First-principles data

YScRhNi (F-43m, No. 216), Zr(Sc) defect, 1/8 substitution by HSE06 → mean density of states in a window of roughly ±0.4 eV centred on E_F 0.504 states/eV per atom
Sr2Pt4Ga3Sn (P-4m2), neutral Sn-on-Pt antisite (site 3 of 3), 30-atom cell by HSE06 → mean density of states in a window of roughly ±0.4 eV centred on E_F 0.336 states/eV per atom
Sr2In (P31m), Mg substituting for In (6-fold site), 1 in 9 by vdW-DF2 → mean density of states in a window of roughly ±0.4 eV centred on E_F 0.968 states/eV per atom
β-LiSn, V(Sn)^{0} defect (site 2 of 2), 24 atoms per supercell by r²SCAN+D3(BJ)+SOC → mean density of states in a window of roughly ±0.4 eV centred on E_F 0.254 states/eV per atom
Ag2Rh2Pt5 (Imm2, No. 44) by r²SCAN+rVV10 → mean density of states in a window of roughly ±0.4 eV centred on E_F 1.393 states/eV per atom
Zr3RhCu2Al3 (P31m, No. 157), B(i)^{0} defect, 27 atoms per supercell by r²SCAN+D3(BJ)-ATM → mean density of states in a window of roughly ±0.4 eV centred on E_F 0.582 states/eV per atom
YTaN2 (R-3m, No. 166), La(Y) defect, 1/7 substitution by r2SCAN → mean density of states in a window of roughly ±0.4 eV centred on E_F 0.328 states/eV per atom
Ba4ZnIn2 (I4/mmm, No. 139), Al(In) defect, 1/8 substitution by PBEsol → mean density of states in a window of roughly ±0.4 eV centred on E_F 0.917 states/eV per atom
Co3GaC (Pm-3m, No. 221) by SOGGA → mean density of states in a window of roughly ±0.4 eV centred on E_F 0.788 states/eV per atom
Ru3CuAl6 (Amm2), neutral Al-on-Ru antisite (next to 9 Al, 4 Cu and 1 Ru), 30-atom cell by HSE06 → mean density of states in a window of roughly ±0.4 eV centred on E_F 0.198 states/eV per atom
La2Cu3ZnAl4 (P-4m2, No. 115) by HSE06 → mean density of states in a window of roughly ±0.4 eV centred on E_F 0.460 states/eV per atom
UFe4Al8 (C2/m, No. 12), Ge(Al) defect (12-fold site), 1/16 substitution by HSE06 → mean density of states in a window of roughly ±0.4 eV centred on E_F 0.346 states/eV per atom, spin polarization around the Fermi energy -21.51 %, total spin magnetic moment of the cell 20.37 μB, largest on-site spin moment 2.480 μB
La6CO5 (C2/m, No. 12) by r2SCAN → mean density of states in a window of roughly ±0.4 eV centred on E_F 0.374 states/eV per atom
TiNb2N3 (P-6m2), C substituting for N (next to 6 Nb), 1 in 12 by HSEsol → mean density of states in a window of roughly ±0.4 eV centred on E_F 0.378 states/eV per atom
1T-NbSe2 (P-3m1, No. 164), Zr(Nb) defect, Zr doping level: 25% by HSE06 → mean density of states in a window of roughly ±0.4 eV centred on E_F 0.423 states/eV per atom
Ca2AgAl7 (C222, No. 21), Cd(Al) defect (site 4 of 5), 1/21 substitution by HSE06 → mean density of states in a window of roughly ±0.4 eV centred on E_F 0.224 states/eV per atom
TiCr2 (Fd-3m, No. 227), Hf(Ti) defect, 1/8 substitution by LDA → mean density of states in a window of roughly ±0.4 eV centred on E_F 0.676 states/eV per atom
trigonal BaSi2 (P-3m1) by r2SCAN → mean density of states in a window of roughly ±0.4 eV centred on E_F 0.295 states/eV per atom
delta-WN (P-6m2, No. 187) by rev-vdW-DF2 → mean density of states in a window of roughly ±0.4 eV centred on E_F 0.527 states/eV per atom
FeCoP4 (P2/m, No. 10), V(Co)^{0} defect, 24 atoms per supercell by r2SCAN → mean density of states in a window of roughly ±0.4 eV centred on E_F 0.264 states/eV per atom, spin polarization around the Fermi energy 18.36 %, total spin magnetic moment of the cell 2.301 μB, largest on-site spin moment 0.644 μB
Ti4RuNi3 (P4/mmm, No. 123), Co(Ru) defect, 1/4 substitution by HISS → mean density of states in a window of roughly ±0.4 eV centred on E_F 0.596 states/eV per atom
ScRh2CoC (P4/mmm), Fe substituting for Co, 1 in 6 by HSE06 → mean density of states in a window of roughly ±0.4 eV centred on E_F 0.254 states/eV per atom, spin polarization around the Fermi energy -28.32 %, total spin magnetic moment of the cell 5.303 μB, largest on-site spin moment 2.316 μB
cubic Laves phase TaCr2, Zr(Cr) defect, 1/16 substitution by TM → mean density of states in a window of roughly ±0.4 eV centred on E_F 0.919 states/eV per atom
Hf2Se3Te (C2/m, No. 12), I(Te) defect, 1/4 substitution by MVS → mean density of states in a window of roughly ±0.4 eV centred on E_F 0.242 states/eV per atom
Hf3FeN (Cmcm, No. 63) by PBEsol → mean density of states in a window of roughly ±0.4 eV centred on E_F 0.696 states/eV per atom
Ti2V3Mo2 (C2/m, No. 12) by r2SCAN → mean density of states in a window of roughly ±0.4 eV centred on E_F 1.320 states/eV per atom
Ti3FeIr2 (P4/mmm, No. 123) by r²SCAN+rVV10 (remark: doubtful: a missing or small moment may come from starting with too little spin, or none) → mean density of states in a window of roughly ±0.4 eV centred on E_F 0.714 states/eV per atom
La2Pd5Ge2 (P4/mmm), neutral Pd-on-Ge antisite, 36-atom cell by r²SCAN+SOC → mean density of states in a window of roughly ±0.4 eV centred on E_F 0.411 states/eV per atom
La6In2CO (Fm-3m), P substituting for C, 1 in 4 by PBEsol → mean density of states in a window of roughly ±0.4 eV centred on E_F 0.603 states/eV per atom
LaRhIn2 (Cmcm, No. 63), Ru(Rh) defect, 1/8 substitution by HSE06 → mean density of states in a window of roughly ±0.4 eV centred on E_F 0.352 states/eV per atom
WTi5C4Si2 (P3m1, No. 156), V(Ti)^{0} defect (site 5 of 5), 48 atoms per supercell by r2SCAN → mean density of states in a window of roughly ±0.4 eV centred on E_F 0.315 states/eV per atom
Ni6BSn2 (Fm-3m, No. 225) by N12-SX → mean density of states in a window of roughly ±0.4 eV centred on E_F 0.394 states/eV per atom